First-principles data

compound, space group, case, method, result, observed
TbNbRu2, Fm-3m, "temperature: 300, doping: 20", scattering in proportion to the density of states in r2SCAN with spin-orbit coupling, "n-type Seebeck coefficient S (n = 10²⁰ cm⁻³, T = 300 K, scattering rate ∝ DOS) 3 uV/K; thermopower at p = 10²⁰ cm⁻³ and T = 300 K with a scattering rate proportional to the density of states 3 uV/K", -
α-FeF3, -, -, r2SCAN+U, E_form -2.64 eV/atom, "formation enthalpy = -1041.8 kJ/mol (D0_12, 298 K)"